Calculated properties

[HSE06-D3(BJ)//r2SCAN+rVV10] amorphous SiO2 with 4.1 Si-CH3 per nm², etch step (*O)3Si(CH3) + HF(g) + HF(g) → (*O)3SiF + CH4(g) + HF(g) (HF replacing CH3, with a second HF as the proton's relay), at the Si that starts bonded to O at 1.61, O at 1.64, O at 1.66 and C at 1.84 Å, whose 1.84 Å bond breaks, 1.45 nm² cell (remark: one patch of a glass that a learned potential made; one site of one small amorphous model): computed electronic band gap of the thin slab prior to the step, with surface states included = 6.96 eV, vacuum-referenced highest occupied eigenvalue of the slab prior to the step = -7.94 eV, E_LUMO (slab, before reaction, vs. vacuum) = -0.98 eV, computed electronic gap of the thin slab model at the TS geometry, counting surface states = 6.89 eV
[HSE06-D3(BJ)//r2SCAN+rVV10] silicon (100) surface in the 2×1 reconstruction with one chlorine atom at each end of every dimer, etch step (*Si)2(*SiCl)SiCl + HCl(g) → (*Si)2SiCl2 + *SiHCl (HCl breaking the Si-Si dimer bond; biaxially strained by +2%), 1.23 nm² supercell (remark: its k-points omit Γ, so the gap may be too wide): computed electronic band gap of the thin slab prior to the step, with surface states included = 1.91 eV, vacuum-referenced highest occupied eigenvalue of the slab prior to the step = -6.67 eV, E_LUMO (slab, before reaction, vs. vacuum) = -4.76 eV, computed electronic gap of the thin slab model at the TS geometry, counting surface states = 1.97 eV, computed thin-slab band gap including surface states with the products adsorbed = 1.94 eV
[HSE06-D3(BJ)//r2SCAN+rVV10] β-Si3N4(0001) with 6.0 OH and 6.0 NH per nm², etch step (*N)2SiF2 + HF(g) + NH3(g) → (*N)SiF3 + *NH + NH3(g) (HF breaking the Si-N back bond, with NH3 as the proton's relay; once the site has reacted with 1 HF; the site also has a dative bond to *NH2), 1.50 nm² cell (remark: one edge is a state of the slab's back; the surface is metastable, as it has a lower form): computed electronic band gap of the thin slab prior to the step, with surface states included = 5.03 eV, vacuum-referenced highest occupied eigenvalue of the slab prior to the step = -7.04 eV, E_LUMO (slab, before reaction, vs. vacuum) = -2.01 eV, computed electronic gap of the thin product slab (surface states included, no gas-phase products present) = 5.00 eV, slab HOMO energy vs. vacuum after reaction, with any gas-phase product removed = -6.85 eV, lowest unoccupied energy level of the slab relative to vacuum after the reaction step and removal of any gaseous product = -1.85 eV